DFT results

- K3CaCe2S6 in C2/m, No. 12: r2SCAN+rVV10 average Bader volume of K 21.1 Å³, average Bader volume of Ca 13.7 Å³, average Bader volume of Ce 19.3 Å³, average Bader volume of S 34.4 Å³
- Ba2AcIrO6 in C2/m, No. 12: r²SCAN E_f -2.5 eV atom⁻¹
- Ca3Ag2Ge3 in Cmcm: r²SCAN CIELAB lightness L* 74, CIELAB a* 1, CIELAB b* (+ yellow, − blue) -5, colour coordinate C* (CIELAB) 5
- C2H3CuO2 in P2_1/m, No. 11: r2SCAN with spin–orbit coupling valence-band spin-splitting energy 0.00 meV, valence-band spin-splitting coefficient α 0.00 eV Å, spin-orbit-induced spin splitting in the conduction band 0.00 meV, SOC-induced spin-splitting parameter α (conduction band) 0.00 eV Å
- ScAgSn2 in P4/mmm: r²SCAN g(EF) 0.44 per eV per atom
- AgBi2CuO2Se2 in P-4m2: HSE calculated Eg^dir 1.35 eV, calculated energy gap including spin-orbit interaction 0.83 eV, calculated lowest direct energy gap with spin–orbit effects 0.93 eV
- AsN in C2/m: r2SCAN+rVV10 C11 76.5 GPa, C12 14.8 GPa, C13 3.4 GPa, C22 76.1 GPa, C23 2.8 GPa, C33 10.5 GPa
- BaY2F8 in C2/m: r²SCAN effective electron mass at 8° to the ab-plane normal 1.1 m0, effective electron mass at 8° to the a direction 1.3 m0, b-axis electron effective mass 1.8 m0
- KNa3U2Se6 in C2/m, No. 12: r2SCAN+rVV10 largest magnetic moment from the spin density integrated over an atomic sphere 1.96 Bohr magnetons
- CsHf2Br9 in P2/c, No. 13: r2SCAN+rVV10 principal EFG component Vzz at the Cs site 1.75 ×10²¹ V/m², ηQ(Cs) 0.21, magnitude of CQ(Cs) 0.145 MHz, highest-frequency Cs NQR line 0.031 MHz, principal EFG component Vzz at the Hf site 4.37 ×10²¹ V/m², ηQ(Hf) 0.49
- HfZrCO in R3m, No. 160: r²SCAN n(Hf 5d) per atom summed over filled states 2.6, centroid of the occupied Hf 5d PDOS (EF = 0) -4.44 eV, n(Zr 4d) per atom summed over filled states 2.7, centroid of the occupied Zr 4d PDOS (EF = 0) -3.86 eV, n(C 2p) per atom summed over filled states 3.3, centroid of the occupied C 2p PDOS (EF = 0) -4.14 eV
- BaZrSiO5 in C2/c, No. 15: r2SCAN shifted to the HSE06 gap static refractive index n(0) 1.83, ion-clamped dielectric constant 3.35, index of refraction at 589 nm 1.86, long-wavelength refractive-index anisotropy 0.080, birefringence value (Δn) at λ = 589 nm 0.087, Abbe number 45
- Nb5Cr4Ru in P4/mmm, No. 123: r²SCAN unscreened free-carrier plasma energy ħω_p 5.28 eV, smallest principal Drude plasma energy ħω_p 4.33 eV, lowest plasmon excitation energy 11.08 eV, percentage of solar radiation absorbed by an opaque slab 39 %, T_vis of a 10 nm film 12 %, spectral width of the hyperbolic regime 0.00 eV
- Rb2GaNp3O12 in C2/m: r2SCAN+U principal EFG component Vzz at the Rb site 0.51 ×10²¹ V/m², ηQ(Rb) 0.12, magnitude of CQ(Rb) 1.65 MHz, highest-frequency Rb NQR line 0.827 MHz, principal EFG component Vzz at the Ga site 1.75 ×10²¹ V/m², ηQ(Ga) 0.30
- LiScGe2O6 in P2_1/c, No. 14: r²SCAN average QTAIM charge of Li 0.92 e, average QTAIM charge of Sc 2.14 e, average QTAIM charge of Ge 2.49 e, average QTAIM charge of O -1.34 e
- K2TlRhF6 in Fm-3m, No. 225: r²SCAN E_f -2.3 eV atom⁻¹